{"formula": "CrCo3Ni4", "sg": "I4/mmm, no. 139", "xc": "r2SCAN", "unscreened intraband plasma energy [eV]": 4.20, "unscreened plasma energy (minimum over polarisation directions) [eV]": 3.63, "first (lowest) plasmon energy [eV]": 12.03, "localised surface plasmon Q factor (−ε1/ε2) for 633 nm light": 0.37, "αs (opaque sample) [%]": 31, "luminous transmittance of a 10 nm thick film [%]": 14}
{"formula": "CsCuCl2F", "sg": "I4/mmm", "xc": "r²SCAN+U+rVV10", "V/N [A^3/atom]": 23}
{"formula": "Sc4ZnSnN2", "sg": "P-6m2", "xc": "r2SCAN", "CIE L*": 74, "redness (a*)": 4, "b*": 11, "C* value in CIELAB color space": 11}
{"formula": "Ca2Cu3O4Br2", "sg": "I4/mmm, no. 139", "xc": "r2SCAN", "V/N [A^3/atom]": 17}
{"formula": "Ba2Ag(PO4)2", "sg": "C2/m, no. 12", "xc": "r2SCAN", "⟨q_Bader⟩(Ag) [e]": 1.06, "⟨q_Bader⟩(Ba) [e]": 1.69, "⟨q_Bader⟩(P) [e]": 3.85, "⟨q_Bader⟩(O) [e]": -1.52}
{"formula": "Y2PdCu", "sg": "P4/mmm", "xc": "r2SCAN", "σ_abs/V for a small spherical nanoparticle in water at λ = 400–700 nm [μm²/μm³]": 32, "σ_abs/V for a small spherical nanoparticle in water at λ = 700–1350 nm [μm²/μm³]": 7.1}
{"formula": "C11H7Co2N3O7", "sg": "P-1, no. 2", "xc": "r²SCAN+rVV10", "occupation n_3d per Co atom": 7.2, "occupied Co 3d band center relative to the valence band maximum [eV]": -1.98, "occupation n_2p per C atom": 2.3, "occupied C 2p band center relative to the valence band maximum [eV]": -5.93, "occupation n_2p per O atom": 4.8, "occupied O 2p band center relative to the valence band maximum [eV]": -4.94}
{"formula": "FeInCrF6", "sg": "C2, no. 5", "xc": "r²SCAN+U", "CBM effective mass [mₑ]": 2.40}
{"formula": "Nb2MnGa3", "sg": "R-3m, no. 166", "xc": "r2SCAN", "d(log moment)/d(log volume)": 0.96, "K [GPa]": 154}
{"formula": "Sr2NiRuIn4", "sg": "Amm2, no. 38", "xc": "r2SCAN", "occupation n_3d per Ni atom": 9.0, "EF-referenced center of mass of the occupied Ni 3d partial DOS [eV]": -1.42, "occupation n_4d per Ru atom": 7.7, "EF-referenced center of mass of the occupied Ru 4d partial DOS [eV]": -1.44, "occupation n_5s per In atom": 1.3, "EF-referenced center of mass of the occupied In 5s partial DOS [eV]": -5.60}
{"formula": "ordered BPNBr2Cl3", "sg": "Cmce, no. 64", "xc": "HSE06", "calculated band gap Eg [eV]": 4.5}
{"formula": "Sr5Ga2F16", "sg": "Ccce, no. 68", "xc": "r2SCAN", "CBM effective mass [mₑ]": 0.57}
{"formula": "SmCoIn5", "sg": "P4/mmm, no. 123", "xc": "r2SCAN", "single-crystal elastic constant C11 [GPa]": 138, "single-crystal elastic constant C12 [GPa]": 42.7, "single-crystal elastic constant C13 [GPa]": 45.7, "single-crystal elastic constant C33 [GPa]": 138, "single-crystal elastic constant C44 [GPa]": 36.3, "single-crystal elastic constant C66 [GPa]": 47.2}
{"formula": "Ba2AgHfS5", "sg": "Cmc21", "xc": "r²SCAN+rVV10", "dNN(Ag–S) [Å]": 2.38, "dNN(Hf–S) [Å]": 2.46, "dNN(Ba–S) [Å]": 3.06}
{"formula": "Ca4AlSn3", "sg": "I4/mcm, no. 140", "xc": "r2SCAN", "modulus of rigidity (G) [GPa]": 23.6, "E [GPa]": 59.5, "transverse contraction ratio": 0.26, "mass per unit volume [g cm⁻³]": 4.07, "K [GPa]": 41.6, "universal anisotropic index": 0.49}
{"formula": "ScTaRh2", "sg": "P4/mmm, no. 123", "xc": "r2SCAN", "V/N [A^3/atom]": 16}
{"formula": "Li2LaInO4", "sg": "I-42m, no. 121", "xc": "r2SCAN", "dNN(Li–O) [Å]": 2.00, "dNN(In–O) [Å]": 2.07, "dNN(La–O) [Å]": 2.39}
{"formula": "LaCoAl", "sg": "Pnma, no. 62", "xc": "r2SCAN", "formation energy [eV/atom]": -0.2}
{"formula": "C10H12O4S", "sg": "P21, no. 4", "xc": "HSE06", "calculated band gap Eg [eV]": 5.2}
{"formula": "Ra2GdMoO6", "sg": "I4/mmm, no. 139", "xc": "r²SCAN+U", "conduction-band density-of-states effective mass [mₑ]": 1.7, "effective density of states in the conduction band at 300 K [cm^-3]": 5.7e+19, "energy separation to the next conduction band of the same spin [eV]": 0.27, "hole eff. mass [mₑ]": 5.0, "DOS effective mass m*_DOS (holes) [mₑ]": 9.1, "valence band effective density of states Nv at 300 K [cm^-3]": 6.9e+20}
{"formula": "Na2Sr3Cl8", "sg": "C2/m, no. 12", "xc": "r²SCAN+rVV10", "V/N [A^3/atom]": 31}
{"formula": "Ba2MgAu3", "sg": "Fmmm, no. 69", "xc": "r2SCAN", "⟨q_Bader⟩(Ba) [e]": 1.28, "⟨q_Bader⟩(Mg) [e]": 1.17, "⟨q_Bader⟩(Au) [e]": -1.24}
{"formula": "ordered Ba0.5Ca0.5AuSn", "sg": "P-3m1, no. 164", "xc": "r2SCAN", "unscreened intraband plasma energy [eV]": 3.52, "unscreened plasma energy (minimum over polarisation directions) [eV]": 2.96, "first (lowest) plasmon energy [eV]": 10.95, "αs (opaque sample) [%]": 51, "luminous transmittance of a 10 nm thick film [%]": 24, "hyperbolic bandwidth [eV]": 0.00}
{"formula": "C2H6Cl4STe", "sg": "P21/c, no. 14", "xc": "r²SCAN+rVV10", "⟨q_Bader⟩(C) [e]": -0.16, "⟨q_Bader⟩(H) [e]": 0.09, "⟨q_Bader⟩(Te) [e]": 1.76, "⟨q_Bader⟩(S) [e]": 0.06, "⟨q_Bader⟩(Cl) [e]": -0.51}